DFT results

crystal	space group	case	theory	remark	result
polar o-ZrO2 with 6.25% of the cations replaced by Si	-	(111) epitaxial film, -2% biaxial strain, alloy modeled by one Zr30Si2O64 SQS, polarization reversal of 32 formula units along the lowest path found without constraints	r²SCAN+rVV10	not checked against measurements; the polar phase is strongly distorted; may be too low	switching barrier 51.9 meV per formula unit
amorphous InGaZnO_x (In/Ga/Zn molar ratio 4/1/1)	-	O vacancy holding one H (charge 0; as H on metal; the missing O was bonded to 3 In and 1 Zn; nearest metals In at 1.9 Å, Ga at 1.9 Å, In at 2.5 Å, In at 3.0 Å and Zn at 3.0 Å)	r2SCAN	not checked against measurements; a learned potential made the glass; the structure isn't a minimum in HSE06; it may ionize in a larger cell; this form is never the stable one in HSE06	standard deviation of the whole ESR pattern from In, Ga and H hyperfine splittings 134.3 mT; standard deviation of the whole ESR pattern from In, Ga and H hyperfine splittings (without the nucleus that adds most) 46.7 mT; participation ratio of the spin (as a share of a cell of about 170 atoms) 0.053
zinc blende SiGe	F-43m	B-vacancy pair (B(Si)–v(Si)), an ordered alloy, charge -1, spin 1, about Cs symmetry, nucleus: Si with 4 Ge at 2.40 to 2.42 Å, 4.44 Å from the atom with the most spin, mean of 2 alike	HSE06	the isotropic part lacks core polarization	isotropic ²⁹Si hyperfine coupling a -13.2 MHz; axial ²⁹Si hyperfine coupling b (A∥ = a + 2b) -3.02 MHz
the gas-phase dissociative ionization e⁻ + ZnCl(NC4H8) → Zn(NC4H8) + Cl⁺ + 2 e⁻	-	ligand: pyrrolidino	PBE0-D3(BJ)//ωB97X-D3(BJ)	not checked against measurements	thermochemical threshold energy at 0 K 17.49 eV
Ir	Fm-3m	substitutional Ar impurity	PBEsol + defect scattering theory	-	residual resistivity in the dilute limit 5.26 μΩ cm per at.%
cubic GaAs	-	As self-interstitial, charge 0, spin 1/2, about Cs symmetry, nucleus: As with 4 Ga at 2.43 to 2.48 Å, 4.63 Å from the atom with the most spin, mean of 2 alike	PBEsol on HSE06 geometries	the isotropic part lacks core polarization; in a test radical the isotropic part was over 25% off the all-electron value	isotropic ⁷⁵As hyperfine coupling a 114 MHz; axial ⁷⁵As hyperfine coupling b (A∥ = a + 2b) 12.0 MHz
insertion reaction TiI4 + SiCl2 → Ti(SiCl2I)I3 in the gas phase	-	-	ωB97M-V on a saddle from the learned potential OrbMol-v2	not checked against measurements; DFT didn't confirm this saddle	transition-state electronic energy relative to the separated reactants (singlet path, step 1 of 2) -19.5 kJ/mol; transition-state electronic energy relative to the separated reactants (singlet path, step 2 of 2) -77.3 kJ/mol
bare NiSi(010), in the setting Pnma, whose b is the shortest axis	-	surface Ni atom (bonded to 4 Si, and to 2 C of the adsorbate; 0.2 Å above the adsorbate-free surface's top heavy atom) beside intact adsorbed hexafluoroacetylacetone (enol), coverage 0.89 per nm²	r²SCAN on r²SCAN+rVV10 geometries	the thin slab distorts; the surface is metastable, as it has a lower form	Bader charge of Ni (ground state) -0.28 e; Bader charge of Ni (with the core hole, counting its charge) 0.03 e
ZrAu4	Pnma	r2SCAN structure, axes b < a < c	HSE06 + Boltzmann transport with a constant mean free path	not checked against measurements	transverse orbital magnetoresistance Δρ/ρ (averaged over three axes, with field times mean free path at 100 T nm) 2.1 %; transverse orbital magnetoresistance Δρ/ρ (averaged over three axes, with field times mean free path at 1000 T nm) 51 %; longitudinal orbital magnetoresistance Δρ/ρ (averaged over three axes, with field times mean free path at 100 T nm) 1.2 %; longitudinal orbital magnetoresistance Δρ/ρ (averaged over three axes, with field times mean free path at 1000 T nm) 21 %
InGaZnO4	P2/m	Hg on the Ga site, cation-ordered phase, lowest-total-energy configuration at each defect charge	r2SCAN	not checked against measurements	relaxation volume (charge +1, Fermi level at the valence band top) 11.9 Å³; relaxation volume (charge +1, Fermi level at the conduction band bottom) 15.1 Å³; slope of the formation energy with tensile biaxial strain in the (001) plane (charge +1, Fermi level at the valence band top) -110 meV/%; slope of the formation energy with tensile strain under uniaxial stress along [100] (charge +1, Fermi level at the valence band top) -38 meV/%
rutile GeO2	P42/mnm	S on O's site, neutral, 1e20 defects/cm³, averaged over directions	PBEsol (partly with r²SCAN force constants) + T-matrix and Boltzmann transport	the same calculation in r2SCAN missed its lab check	reduction of the lattice thermal conductivity at 300 K 20 %; added thermal resistivity at 300 K 5.4 m K/kW
the reaction MoO2Cl2* + B* → MoO2Cl* + BCl* on Mo(321)	-	-	harmonic transition-state theory on rev-vdW-DF2	this method missed its lab check on barriers; only an estimate, as no saddle converged	log10 of the forward rate constant in s⁻¹ (200 °C, per site at unit coverages) 0.8; log10 of the forward rate constant in s⁻¹ (300 °C, per site at unit coverages) 3.0; log10 of the forward rate constant in s⁻¹ (400 °C, per site at unit coverages) 4.6; log10 of the backward rate constant in s⁻¹ (300 °C, per site at unit coverages) 3.4
Si(110) slab with H atoms on the remaining surface sites	-	band of the scissor of SiH2 bonded to Cl and Ge (one mode per cell) at the reacting site after the step SiH2Cl2(g) → SiH2Cl* + Cl* (at two bonded surface atoms (bare Ge and bare Ge)), A_cell = 1.3 nm²	r²SCAN+rVV10	not checked against measurements; this method's intensities are noisy on Si and Ge, and weak ones by twofold or more; the product may have lower forms	infrared intensity (per cell, field normal to the surface) 3.8 km/mol
gaseous PtO	-	name: platinum monoxide	CCSD(T)//ωB97X-D3(BJ)	not checked against measurements; includes a large, rough spin-orbit shift	vertical electron affinity 2.16 eV; adiabatic electron affinity 2.20 eV; anion vertical detachment energy 2.24 eV
elementary step SiH4(ads) + Br(ads) → SiH3(ads) + HBr(ads) on the Si-terminated (110) surface of Mo3Si	-	-	optB88-vdW//rev-vdW-DF2	not checked against measurements	reaction energy (each species adsorbed separately) 1.19 eV
amorphous InGaZnO_x (In/Ga/Zn molar ratio 3/2/1)	-	Zn atom (bonded to 4 O; 2.64 Å from the defect) at interstitial H (charge +1; as a hydroxyl; nearest metals Ga at 2.4 Å, In at 2.6 Å, Zn at 2.6 Å, Ga at 2.8 Å and In at 3.1 Å)	LAK on r²SCAN geometries	such values missed their lab check; a learned potential made the glass	quadrupole coupling C_Q of ⁶⁷Zn 21.0 MHz
asymmetric 46.8° grain boundary (1 -12 8)/(14 -3 2) (Σ19) in fluorite CoSi2	-	-	LAK + Landauer transport	the same calculation in r2SCAN missed its lab check on pure metals' clean boundaries; a lower structure may exist; may depend on the cell's size	specific resistance 2.00 fΩ m²; mean electron reflection probability (incident from the (1 -12 8) grain) 61.5 %; mean electron reflection probability (incident from the (14 -3 2) grain) 61.1 %; Landauer conductance per area 0.3060 ×10¹⁵ S/m²
the gas-phase dissociative electron attachment e⁻ + ZnEt2(NH3) → ZnEt(NH3)⁻ (as loosely held pieces) + C2H5	-	-	ωB97M-V//ωB97X-D3(BJ)	not checked against measurements	thermochemical threshold energy at 0 K 2.15 eV
gaseous c-C4H6F2⁺	-	doublet, cation of: 1,1-difluorocyclobutane	ωB97X-D3(BJ)	-	lowest Hirshfeld spin population on one CH2 group 0.06; highest Hirshfeld spin population on one CH2 group 0.39
gas-phase reaction MoF3Cl2 → MoF2Cl2 + F	-	-	a collision-limit estimate on ωB97M-V//PBE0-D3(BJ)	not checked against measurements	log10 of an upper bound on the high-pressure rate constant in s⁻¹ (200 °C) -21.2; log10 of an upper bound on the high-pressure rate constant in s⁻¹ (300 °C) -14.5; log10 of an upper bound on the high-pressure rate constant in s⁻¹ (400 °C) -9.8
the gas-phase ligand exchange MoCp2Cl2 + AlH3 → MoHCp2Cl + AlH2Cl	-	-	transition-state theory with Eckart tunneling on ωB97M-V//ωB97X-D3(BJ)	not checked against measurements; overstated, as the saddle lies below the reactants	log10 of the reaction probability per collision (100 °C, high-pressure limit) -5.8; log10 of the reaction probability per collision (200 °C, high-pressure limit) -5.7; log10 of the reaction probability per collision (300 °C, high-pressure limit) -5.6; log10 of the reaction probability per collision (400 °C, high-pressure limit) -5.5
alpha′-Ag3In	Pm-3m	after r2SCAN structural relaxation	r²SCAN + SOC + Boltzmann transport with a constant relaxation time	the same calculation in r2SCAN missed its lab check on Hall coefficients for a constant mean free path	ordinary weak-field Hall coefficient at 295 K (negative if electron-like) -0.210 ×10⁻¹⁰ m³/C
bare W(110)	-	surface W atom (bonded to 10 W; level with the surface's top heavy atom; one of 16 alike)	RPBE ΔSCF on r²SCAN+rVV10 geometries	its lab check passed, but had no case like this	core-level W 4f7/2 binding energy (from the Fermi level, calibrated to one measured line) 31.17 eV; core-level W 4f7/2 binding-energy shift (relative to the substrate's own line) -0.23 eV
an isolated pair of neutral Cs and Ir atoms	-	lowest electronic state found, relative to the separate atoms	scalar-relativistic PBE0	not checked against measurements; lacks spin-orbit coupling, which matters here	interaction energy (1.2 Å apart) 133.5 eV; interaction energy (1.3 Å apart) 84.30 eV; interaction energy (1.4 Å apart) 52.93 eV; interaction energy (1.5 Å apart) 32.75 eV; interaction energy (1.6 Å apart) 19.70 eV; interaction energy (1.8 Å apart) 5.945 eV
amorphous Si36N22C28H54 (SiCN:H, [H] = 39 at.%)	-	reaction Si-N + H2O → Si-OH + H-N of one molecule with one Si-N bond, for a single 1.75 Å bond selected for its low transition-state energy, attacked Si coordinated by 1 H and 3 N, leaving N by 3 Si at 113° and 122° to that bond	r²SCAN+rVV10	not checked against measurements; the glass is a bond-switching model	energy of the molecule beside the bond before it reacts (relative to the free gas and the empty glass) -0.39 eV
polar o-Hf0.5Zr0.5O2 with 6.25% of the cations replaced by Ge	-	(111) layer under equibiaxial strain of -2%, one Hf15Zr15Ge2O64 special quasi-random cell, domain-wall-free polarization reversal through the tetragonal phase	r²SCAN+rVV10	not checked against measurements; the tetragonal structure is distorted	energy of the reversed state relative to the start, with the dopants left in place -1.4 meV per formula unit; spontaneous polarization (half the charge switched along c) 48.2 μC/cm²; spontaneous polarization (normal to the film) 28.9 μC/cm²
α-PbO2-type TiO2 with 2 Sc substituted for Ti and 1 O vacancy per 12 formula units	-	fully optimized lattice, most stable atomic arrangement found	PBEsol	the same calculation in r2SCAN+rVV10 missed its lab check; the rutile cell can't hold a distortion that may lower it; these methods wrongly put other TiO2 phases below rutile; the α-PbO2-type cell's phonons weren't tested	energy relative to the rutile phase -24.2 meV per formula unit
CaTiO3 (perovskite)	-	Pnma (No. 62), relaxed to zero stress	r²SCAN+rVV10	not checked against measurements	shortest pseudocubic lattice constant 3.802 Å; middle pseudocubic lattice constant 3.813 Å; longest pseudocubic lattice constant 3.813 Å; volume per formula unit 55.25 Å³; largest displacement from an ideal site 0.44 Å
a free-standing (100) film of 6 cation layers cut from monoclinic (P21/c) Hf0.5Zr0.5O2	-	Hf and Zr in alternate planes, with 1 × (O replaced by 2 Cl) on each face per 27 Å² cell	r²SCAN+rVV10	not checked against measurements	mean bond length of O bound to 4 cations (at the surface) 2.20 Å; mean Bader charge of O bound to 4 cations (at the surface) -1.36 e
wurtzite AlN	P6_3mc	Al-on-N antisite defect, charge +3, spin 1/2, about C1 symmetry, nucleus: Al with 4 N at 1.84 to 1.90 Å, 4.57 Å from the atom with the most spin	PBEsol on HSE06 geometries	this charge is never the stable one	quadrupole coupling eQVzz/h of ²⁷Al -5.24 MHz; net spin on the atom (in its Voronoi cell) 0.009 electrons
amorphous In-Ga oxide (In:Ga = 3:1)	-	In atom (bonded to 6 O; 3.24 Å from the defect) at interstitial H (charge +1; as a hydroxyl; nearest metals In at 2.5 Å, In at 2.7 Å, In at 2.7 Å, Ga at 2.8 Å and Ga at 2.9 Å)	LAK on r²SCAN geometries	such values missed their lab check, which had only other elements; a learned potential made the glass; includes a lasting rearrangement of the glass	quadrupole coupling C_Q of ¹¹⁵In 203 MHz
gas-phase reaction Rh(Me-amd)(C2H4)2 + H2 → RhH(C2H4)2 + HMe-amd	-	Me-amd: N,N'-dimethylacetamidinato	CCSD(T)//PBE0-D3(BJ)	not checked against measurements; the saddle lies below the separated products; oxidative addition wasn't searched	activation enthalpy at 298 K (one step, from separated reactants) 72.6 kJ/mol